Calculated properties

Crystal, Case, Method, Remark, Hf 4f7/2 BE shift from the substrate signal [eV]
amorphous HfO2 with 6.7 OH groups/nm², "surface Hf atom (bonded to 6 O, and to N of the adsorbate; 3.0 Å below the adsorbate-free surface's top heavy atom) beside intact adsorbed Al(NMe2)3, adsorption density 0.84 nm⁻²", PBEsol ΔSCF on r²SCAN+rVV10 geometries, "its lab check passed, but had no case like this; one small patch, and a learned potential made the glass; at best metastable, as a reacted form is lower; less sure for a transition metal in a compound", 0.32